formula  space group  method  result
NbTaC2  P4/mmm, tetragonal  PET-OMat-S (machine-learned potential)  energy of formation -0.58 eV/atom
K3TaNb2O9  Cm, monoclinic  MACE-MPA-0 (machine-learned potential)  shear modulus (Hill average) 37.71 GPa; Young's modulus (Hill average) 100.8 GPa; Poisson's ratio (Hill average) 0.337; longitudinal speed of sound in a polycrystal 5.457 km/s; transverse speed of sound in a polycrystal 2.707 km/s; elastic Debye temperature 379.8 K
NbMo3C2N2  Pm  r2SCAN meta-GGA  energy of formation -0.43 eV/atom
GaAl2BN4  P3m1, trigonal  PET-OMAD-S (machine-learned potential)  shear modulus (Hill average) 84.94 GPa; Young's modulus (Hill average) 225.0 GPa; elastic constant C11 308.8 GPa; elastic constant C12 194.3 GPa; elastic constant C13 113.8 GPa; elastic constant C33 465.2 GPa